With HSE06, we obtain for ordered Mg₀.₄Hg₀.₄Zn₀.₂Te (space group R3m) a computed band gap of 0.00 eV. Calculations on C₄H₈N₂S₄ (space group C2/m) with HSE06+D3(BJ) yield a computed band gap of 1.72 eV. With optPBE-vdW, we obtain for Au₅Zn₃ (space group P4/mmm) a computed band gap of 0.00 eV. Calculations on Fe₂Mn (space group C2/m) with HSE03 yield a computed band gap of 0.00 eV. Calculations on InKP₂S₇ (space group C2) (at 1 GPa) with HSE06 yield a computed band gap of 3.22 eV. With PBEsol, we obtain for Cu₂Pt₃Ti (space group Cmmm) a computed band gap of 0.00 eV. Calculations on Ga2Sn4BiAs (space group Aem2) with r²SCAN yield a computed band gap of 0.00 eV. With rSCAN, we obtain for NaNbO3 (space group P4mm) a computed band gap of 2.19 eV. As measured, NaNbO3 (Pbcm) has a band gap of 3.4 eV (approximate typical value). With HSE06, we obtain for HfSe₆VZr (space group P3m1) a computed band gap of 0.00 eV. With r²SCAN, we obtain for Pb₇Se₃Te₄ (space group R3̄m) (+0.8% uniaxial strain along [0001]) a computed band gap of 0.85 eV. Calculations on Al₇As₃N₂P₂ (space group Cm) (on the lattice of Ga7N2P2As3) with HSE06 yield a computed band gap of 1.62 eV. With r²SCAN, we obtain for Br₆In₂RbY (space group R3) (-1.6% biaxial strain in the (10-10) plane) a computed band gap of 3.58 eV. Calculations on CuInRhZr (space group F4̄3m) with HSE06 yield a computed band gap of 0.00 eV. Calculations on ordered KAlSe₁.₅S₀.₅ (space group Pm) with LDA yield a computed band gap of 2.34 eV. Calculations on ordered Na₀.₅Li₀.₅ScS₂ (space group P3m1) (at 8 GPa) with GW (G₀W₀@r²SCAN) yield a computed band gap of 2.80 eV. Calculations on HgPbSe₂ (space group I4̄2d) (on the lattice of CdHgSe2) with GW (G₀W₀@HSE06) yield a computed band gap of 1.49 eV.